DFT results

compound & space group & system & method & mean atomic volume [A^3/atom] \\
\hline
Ti$_{3}$Mo$_{4}$ & No. 139 & +1.6% biaxial strain in the (001) plane & DFT-r2SCAN & 16.3 \\